Calculated properties

GGA-PBEsol gives TlAlPAs [Cc, No. 9] a ⟨d_NN⟩ (Tl site, 4-fold coordination) of 2.642 Å.